Simulation summary

orthorhombic Ga2AlAs3 (Imm2), tellurium substituting for arsenic (TeAs) (next to 1 Al and 3 Ga), (001)-oriented, in-plane biaxial strain of +0.75%, 1 of 15 sites doped | PET-MAD-S 1.6 (machine-learned potential) | substitution energy 0.27 eV
tetragonal cadmium(II) sulfide (CdS) (I4/mmm), aluminum substituting for cadmium (AlCd), (001)-oriented, in-plane biaxial strain of +3%, 1 of 16 sites doped | PET-OMat-S (machine-learned potential) | substitution energy -0.86 eV
monoclinic GaAl5N6 (Cm), tin substituting for aluminum (SnAl) (site 2 of 5), site fraction 1/10 | DFT (LDA) (remark: doubtful: it includes the strain energy of another functional's geometry) | substitution energy 5.78 eV
Ge3Si3N8 (Pm), Sb substituting for Ge (site 2 of 3), 1 in 6 | PET-OMat-S (machine-learned potential) | substitution energy 3.39 eV
orthorhombic ordered Ta0.5Nb0.5N (Pmm2), carbon substituting for nitrogen (CN) (site 2 of 4), site fraction 1/12 | DFT-PBEsol | substitution energy 1.89 eV
rhombohedral ordered In0.5Ga0.5P (R-3m), germanium substituting for phosphorus (GeP), site fraction 1/14 | DFT-PBEsol (remark: doubtful: it includes the strain energy of another functional's geometry) | substitution energy 0.29 eV
WVS2Te2 (P3m1), Br substituting for Te (next to 3 V), 1 in 8 | PET-OMat-S (machine-learned potential) (remark: doubtful: it includes the strain energy of another functional's geometry) | substitution energy -0.64 eV
orthorhombic PdCoIr2Si8 (Cmmm), copper substituting for iridium (CuIr), site fraction 1/4 | PW91 (remark: doubtful: it includes the strain energy of another functional's geometry) | substitution energy 2.09 eV
calcite-type gallium orthoborate, tin substituting for gallium (SnGa), site fraction 1/8 | DFT-PBEsol | substitution energy 2.59 eV
orthorhombic zinc metasilicate (ZnSiO3) (Imm2), phosphorus substituting for oxygen (PO) (site 3 of 4), site fraction 1/30 | DFT-PBEsol | substitution energy 5.77 eV
tetragonal YRu2Si2 (I4/mmm), hafnium substituting for yttrium (HfY), site fraction 1/5 | LAK (remark: doubtful: it includes the strain energy of another functional's geometry) | substitution energy 1.01 eV
stannite-type Cu2FeGeS4, niobium substituting for germanium (NbGe), site fraction 1/4 | DFT-PBE (remark: not the ground state) | substitution energy -0.91 eV
monoclinic ordered Cd0.25Hg0.25Zn0.5Se0.5S0.5 (Pm), lithium substituting for mercury (LiHg), site fraction 1/4 | DFT-PBE (remark: doubtful: it includes the strain energy of another functional's geometry) | substitution energy -1.28 eV
MoVS4 (P-6m2), P substituting for S (next to 3 Mo), 1 in 16 | r2SCAN+D3(BJ) (remark: doubtful: it includes the strain energy of another functional's geometry) | substitution energy 1.95 eV
NiCuAl3 (P3m1), Co substituting for Ni, 1 in 6 | PET-OMat-S (machine-learned potential) | substitution energy 0.12 eV
hexagonal CrMoCN (P-6m2), boron substituting for carbon (BC), site fraction 1/8 | DFT (r2SCAN) | substitution energy 0.29 eV
rhombohedral sodium metaniobate (R3c), titanium substituting for niobium (TiNb), site fraction 1/8 | MACE-MPA-0 (machine-learned potential) | substitution energy 0.55 eV
cubic TiNbCo4 (F-43m), scandium substituting for niobium (ScNb), site fraction 1/4 | SevenNet-l3i5 (machine-learned potential) | substitution energy -0.45 eV
Zr3TiN4 (P4/mmm), Pb substituting for Zr (site 1 of 2), under +0.75% of biaxial strain in the (001) plane, 1 in 12 | DFT-PBE | substitution energy 7.05 eV
tetragonal Ge2Si (I-4m2), bismuth substituting for germanium (BiGe) (next to 4 Ge), site fraction 1/20 | PET-OMAD-S (machine-learned potential) | substitution energy 1.17 eV
SnGeSi4N8 (Pm), S substituting for N (site 3 of 8), 1 in 16 | PBE+D3 (remark: doubtful: it includes the strain energy of another functional's geometry) | substitution energy 3.22 eV
ilmenite-type ZnGeO3 (R-3), Ag substituting for Zn, 1 in 8 | PET-OMat-S+D3(BJ) (machine-learned potential) | substitution energy 3.73 eV
Ge3Si (P-4m2), Ga substituting for Ge (next to 4 Ge), 1 in 24 | PET-MAD-S 1.6 (machine-learned potential) | substitution energy -0.22 eV
rhombohedral InAlO3 (R32), lead substituting for indium (PbIn), site fraction 1/8 | DFT-PBEsol | substitution energy 2.76 eV